Relaxed structures from a DFT study of Ru(CH3)Cp(CO)2 adsorbed on Ru(0001) precovered with 10.1 H per nm²

They can include metastable forms and reference structures, such as a clean host or a free molecule. Learned potentials proposed many of the starting structures, and made any amorphous part.

A slab (C8H24O2Ru101), relaxed in rev-vdW-DF2 with the first 50 atoms held:
135
Lattice="13.5531 0 0 -6.7765 11.7373 0 0 0 27.5" pbc="T T F"
Ru 0 1.565 6
Ru 2.711 1.565 6
Ru 5.421 1.565 6
Ru 8.132 1.565 6
Ru 10.842 1.565 6
Ru -1.355 3.912 6
Ru 1.355 3.912 6
Ru 4.066 3.912 6
Ru 6.777 3.912 6
Ru 9.487 3.912 6
Ru -2.711 6.26 6
Ru 0 6.26 6
Ru 2.711 6.26 6
Ru 5.421 6.26 6
Ru 8.132 6.26 6
Ru -4.066 8.607 6
Ru -1.355 8.607 6
Ru 1.355 8.607 6
Ru 4.066 8.607 6
Ru 6.776 8.607 6
Ru -5.421 10.955 6
Ru -2.711 10.955 6
Ru 0 10.955 6
Ru 2.711 10.955 6
Ru 5.421 10.955 6
Ru 1.355 0.782 8.138
Ru 4.066 0.782 8.138
Ru 6.777 0.782 8.138
Ru 9.487 0.782 8.138
Ru 12.198 0.782 8.138
Ru 0 3.13 8.138
Ru 2.711 3.13 8.138
Ru 5.421 3.13 8.138
Ru 8.132 3.13 8.138
Ru 10.843 3.13 8.138
Ru -1.355 5.477 8.138
Ru 1.355 5.477 8.138
Ru 4.066 5.477 8.138
Ru 6.777 5.477 8.138
Ru 9.487 5.477 8.138
Ru -2.711 7.825 8.138
Ru 0 7.825 8.138
Ru 2.711 7.825 8.138
Ru 5.421 7.825 8.138
Ru 8.132 7.825 8.138
Ru -4.066 10.172 8.138
Ru -1.355 10.172 8.138
Ru 1.355 10.172 8.138
Ru 4.066 10.172 8.138
Ru 6.777 10.172 8.138
Ru -0.01 1.569 10.254
Ru 2.71 1.569 10.259
Ru 5.424 1.585 10.277
Ru 8.126 1.574 10.26
Ru 10.845 1.558 10.267
Ru -1.349 3.907 10.266
Ru 1.362 3.905 10.273
Ru 4.085 3.903 10.288
Ru 6.771 3.907 10.258
Ru 9.488 3.904 10.265
Ru 5.427 6.242 10.255
Ru -2.71 6.254 10.266
Ru -0.005 6.264 10.251
Ru 2.709 6.258 10.264
Ru 8.136 6.262 10.253
Ru -4.066 8.603 10.262
Ru -1.356 8.601 10.256
Ru 1.359 8.606 10.266
Ru 4.068 8.603 10.258
Ru 6.771 8.609 10.258
Ru 0.002 10.948 10.262
Ru 5.428 10.95 10.263
Ru -5.421 10.955 10.256
Ru -2.711 10.96 10.281
Ru 2.716 10.95 10.259
Ru 1.32 0.759 12.327
Ru 4.04 0.77 12.346
Ru 0.003 3.122 12.339
Ru 6.798 5.514 12.331
Ru 5.429 7.801 12.34
Ru 8.101 7.81 12.336
Ru 6.805 10.155 12.342
Ru 6.812 0.751 12.353
Ru 9.458 0.762 12.362
Ru 12.239 0.774 12.366
Ru 2.679 3.089 12.371
Ru 8.151 3.124 12.364
Ru 10.844 3.149 12.399
Ru -1.331 5.464 12.36
Ru 1.341 5.471 12.354
Ru 4.069 5.547 12.358
Ru 9.458 5.476 12.354
Ru -2.737 7.83 12.392
Ru 0 7.797 12.391
Ru 2.738 7.807 12.366
Ru -4.094 10.169 12.361
Ru -1.336 10.165 12.384
Ru 1.357 10.204 12.363
Ru 4.067 10.17 12.392
Ru 5.394 3.104 12.721
H -1.329 2.341 13.426
H 9.493 2.345 13.426
H 10.838 4.68 13.425
H 2.678 4.822 13.375
H 5.412 4.864 13.402
H -1.347 7.033 13.421
H 1.343 7.024 13.42
H 9.445 7.042 13.423
H -2.724 9.379 13.418
H 0.005 9.399 13.424
H 2.725 9.399 13.418
H 5.443 9.375 13.411
H -4.138 11.731 13.423
H -1.373 11.704 13.379
H 4.067 11.721 13.409
H 6.871 2.308 13.49
C 4.346 2.827 14.365
O 3.145 2.751 14.592
H 7.394 0.04 14.975
C 6.985 4.333 15.439
Ru 5.997 2.753 15.579
O 7.588 5.313 15.565
H -1.976 11.69 15.747
C 6.951 0.607 15.794
H 4.464 5.063 15.82
C 5.579 0.565 16.198
H 8.685 1.8 16.544
C 4.704 4.248 16.515
C 7.631 1.538 16.618
H 3.778 3.744 16.811
C 5.416 1.452 17.297
H 5.221 4.656 17.392
C 6.686 2.078 17.554
H 4.492 1.636 17.839
H 6.9 2.79 18.347

A slab (H16Ru100), relaxed in rev-vdW-DF2 with the first 50 atoms held:
116
Lattice="13.5531 0 0 -6.7765 11.7373 0 0 0 27.5" pbc="T T F"
Ru 0 1.565 6
Ru 2.711 1.565 6
Ru 5.421 1.565 6
Ru 8.132 1.565 6
Ru 10.842 1.565 6
Ru -1.355 3.912 6
Ru 1.355 3.912 6
Ru 4.066 3.912 6
Ru 6.777 3.912 6
Ru 9.487 3.912 6
Ru -2.711 6.26 6
Ru 0 6.26 6
Ru 2.711 6.26 6
Ru 5.421 6.26 6
Ru 8.132 6.26 6
Ru -4.066 8.607 6
Ru -1.355 8.607 6
Ru 1.355 8.607 6
Ru 4.066 8.607 6
Ru 6.776 8.607 6
Ru -5.421 10.955 6
Ru -2.711 10.955 6
Ru 0 10.955 6
Ru 2.711 10.955 6
Ru 5.421 10.955 6
Ru 1.355 0.782 8.138
Ru 4.066 0.782 8.138
Ru 6.777 0.782 8.138
Ru 9.487 0.782 8.138
Ru 12.198 0.782 8.138
Ru 0 3.13 8.138
Ru 2.711 3.13 8.138
Ru 5.421 3.13 8.138
Ru 8.132 3.13 8.138
Ru 10.843 3.13 8.138
Ru -1.355 5.477 8.138
Ru 1.355 5.477 8.138
Ru 4.066 5.477 8.138
Ru 6.777 5.477 8.138
Ru 9.487 5.477 8.138
Ru -2.711 7.825 8.138
Ru 0 7.825 8.138
Ru 2.711 7.825 8.138
Ru 5.421 7.825 8.138
Ru 8.132 7.825 8.138
Ru -4.066 10.172 8.138
Ru -1.355 10.172 8.138
Ru 1.355 10.172 8.138
Ru 4.066 10.172 8.138
Ru 6.777 10.172 8.138
Ru 0.002 1.562 10.261
Ru 2.709 1.567 10.26
Ru 5.423 1.564 10.276
Ru 8.136 1.564 10.271
Ru 10.847 1.562 10.26
Ru -1.355 3.913 10.255
Ru 1.352 3.913 10.267
Ru 4.066 3.913 10.269
Ru 6.779 3.911 10.271
Ru 9.489 3.911 10.273
Ru -2.709 6.258 10.256
Ru 0.003 6.261 10.259
Ru 2.709 6.261 10.265
Ru 5.42 6.26 10.257
Ru 8.133 6.26 10.261
Ru -4.067 8.61 10.262
Ru -1.354 8.604 10.267
Ru 1.358 8.603 10.263
Ru 4.071 8.608 10.259
Ru 6.774 8.606 10.265
Ru -5.426 10.95 10.252
Ru -2.709 10.953 10.261
Ru 0.005 10.953 10.269
Ru 2.713 10.951 10.257
Ru 5.42 10.953 10.267
Ru 12.192 0.781 12.325
Ru 2.749 7.843 12.346
Ru 5.423 7.833 12.323
Ru 8.128 7.817 12.325
Ru 4.078 10.164 12.322
Ru 1.345 0.768 12.361
Ru 4.062 0.779 12.357
Ru 6.781 0.783 12.396
Ru 9.523 0.758 12.364
Ru -0.021 3.095 12.363
Ru 2.712 3.104 12.388
Ru 5.426 3.129 12.394
Ru 8.135 3.128 12.394
Ru 10.863 3.1 12.367
Ru -1.372 5.467 12.386
Ru 1.38 5.486 12.391
Ru 4.08 5.507 12.363
Ru 6.775 5.517 12.364
Ru 9.472 5.509 12.368
Ru -2.751 7.823 12.362
Ru 0.019 7.839 12.393
Ru -4.082 10.169 12.361
Ru -1.374 10.181 12.389
Ru 1.39 10.168 12.364
Ru 6.754 10.159 12.351
H 1.323 2.315 13.433
H 4.044 2.339 13.435
H 9.534 2.322 13.422
H 6.782 2.352 13.442
H -2.696 4.704 13.414
H -0.018 4.687 13.398
H 2.71 4.709 13.416
H 8.132 4.749 13.422
H 5.425 4.751 13.423
H -1.373 7.032 13.399
H 1.376 7.056 13.421
H -2.753 9.379 13.432
H 0.012 9.383 13.418
H -5.456 10.934 13.435
H -1.374 11.721 13.434
H 1.405 11.712 13.425
